First-principles data

Formula; Space group; System; Method; Remark; Result; experiment
Na₈K₁₀Ge₁₆O (111) surface; P1; -; r2SCAN; perhaps lowered by a distortion; surface energy γ 0.32 J/m^2; -
ordered Ga₀.₅Al₀.₅Sb; I-42d; -; r2SCAN; -; incompressibility 55 GPa; -
V₃AsN; Cmcm; -; r2SCAN; -; magnetic moment 0.00 μB/atom; -
AlFeTa; Imma; -; r2SCAN; -; "current spin polarisation (positive for majority spin) 0.00 %; ωp,min over all directions 1.78 eV; largest principal value of the plasma frequency tensor 2.07 eV; resistivity–mean free path product 32.0 10⁻¹⁶ Ω m²; (ρλ)_min (best transport axis) 27.5 10⁻¹⁶ Ω m²; worst-axis ρλ product 36.3 10⁻¹⁶ Ω m²"; -
Hf₃Ca₂O₈ (201) surface; P-1; -; r2SCAN; -; surface energy γ 0.99 J/m^2; -
WAlO₄F; C2/c; -; r2SCAN; -; "mass per unit volume 4.99 g/cm^3; signed distance to the hull of all other phases (positive above) 31 meV/atom; E_coh 6.22 eV/atom"; -
PbTiHfN (0001) surface; P-6m2; -; r2SCAN; -; surface energy γ 0.96 J/m^2; -
SnHf₂N MAX phase (10-12) surface; P6₃/mmc; -; r2SCAN; -; work function 3.86 eV; -
Zn(NO3)2; Pa-3; -; HSE06; -; cell volume per atom 12.0 Å3/atom; -
Cs4Li2SiAs2Te2; P2/c; -; r²SCAN+rVV10; -; ΔHf -0.89 eV/atom; -
La₂SiSb (010) surface; Cmcm; -; r2SCAN; -; work function 3.96 eV; -
SnNiO₃; R-3; -; r²SCAN+U; -; magnetic moment 0.00 μB/atom; -
BaPbAlTaO6; F-43m; (110) surface; r2SCAN; -; ionization energy 6.40 eV; -
PbScIn₉HfB₁₂O₃₆; P3; -; r2SCAN; -; ΔHf -2.44 eV/atom; -
Ga₇Co₁₆Hf₆; Fm-3m; elements: metals; r2SCAN; -; formation energy E_f of the most favorable swap defect between two different elements 0.64 eV; -
Ti₃O; P-31c; -; r2SCAN; -; "mass per unit volume 4.91 g/cm^3; signed distance to the hull of all other phases (positive above) 6 meV/atom; E_coh 5.75 eV/atom; density of states at the Fermi level 0.53 per eV per atom"; -
CsBSe₂; R-3c; -; HSE06; -; ΔHf -0.76 eV/atom; -
CoTe₃; P2₁/c; -; r2SCAN; -; "mass per unit volume 7.44 g/cm^3; signed distance to the hull of all other phases (positive above) 51 meV/atom; E_coh 2.96 eV/atom; density of states at the Fermi level 0.44 per eV per atom"; -
YZrRh2; Fm-3m; (110) surface; r2SCAN; -; work function 3.59 eV; -
ZrTh₃Na₈Te₁₂; C2; -; r2SCAN; -; incompressibility 27 GPa; -
Ca2Al6O11; P42/mnm; -; r2SCAN; -; cell volume per atom 9.3 Å3/atom; -
TaPd2Cu; P4/mmm; -; r2SCAN; -; "mass per unit volume 12.93 g/cm^3; signed distance to the hull of all other phases (positive above) 92 meV/atom; E_coh 5.26 eV/atom; density of states at the Fermi level 0.53 per eV per atom"; -
Cu₃Mg₂Ge (10-10) surface; P6₃/mmc; -; r2SCAN; -; surface energy γ 1.36 J/m^2; -
CdAs₂O₆; P-31m; gap: G0W0, wavelength: 589, thickness: 500; r²SCAN+rVV10 with independent particles and G0W0's gap; -; "polarization-dependent absorption edge shift 0.23 eV; absorption coefficient at 589 nm 0.00 per μm; maximum theoretical power conversion efficiency (PCE) of a solar absorber layer 500 nm thick 0.0 %; independent-particle electronic dielectric constant 3.46; V-number 57.6"; -
Sn₂In₃ScHg₂S₁₂; C2/m; -; r²SCAN+rVV10; -; "shear modulus 22 GPa; modulus of elasticity in tension 58 GPa"; -
LuHf2IrGeAs; Pmmn; -; r2SCAN; -; cell volume per atom 19.8 Å3/atom; -
CsRbSH₂Se; P2₁/m; -; r²SCAN+rVV10; -; "shear modulus 5 GPa; modulus of elasticity in tension 13 GPa"; -
V₂NiO₄; Imma; -; r2SCAN; -; "mass per unit volume 5.12 g/cm^3; E_coh 5.81 eV/atom"; -
In4SnSe2S6; Pmma; interstitial Ag; r²SCAN+rVV10; -; "volume change on inserting one Ag atom 17.2 Å³; ΔM_tot of the cell on adding one Ag atom 0.00 Bohr magnetons"; -
Ga₃Zn₅Th₈Si₁₀ (115) surface; Amm2; -; r2SCAN; -; surface energy γ 1.11 J/m^2; -
InBa₂Sb₂F (011) surface; P2₁2₁2₁; -; r²SCAN+rVV10; -; surface energy γ 0.66 J/m^2; -
SnSO₄; Pnma; -; r²SCAN+rVV10; -; "mass per unit volume 4.31 g/cm^3; signed distance to the hull of all other phases (positive above) 54 meV/atom; E_coh 4.51 eV/atom"; density 4.15 g/cm³ (experimental, not X-ray)